Simulation summary

WC gives ordered YAgTe₀.₅Se₁.₅ (space group #8) (remark: doubtful: it includes the strain energy of another functional's geometry) a mixing energy relative to YAgSe₂ and YAgTe₂ in the P-421m structure of 6.843 meV per atom.